Simulation summary

bare α-quartz SiO₂(0001) with a siloxane-bridged termination, one impact of a neutral 25 eV Kr atom, incident along the normal, aimed at a point 0.1 Å from the highest Si atom, on a line that passes 1.57 Å from O at the top and 1.51 Å from O 0.1 Å below the top, slab at 0 K; r2SCAN molecular dynamics (remark: not checked against measurements; one trajectory, not a mean); final kinetic energy of the scattered Kr atom 1.03 eV; ratio of outgoing to incoming kinetic energy for scattered krypton 4.1 %; polar exit angle θf of scattered Kr, measured from the normal 23 °; lab-frame scattering angle of reflected Kr w.r.t. its incident direction 157 °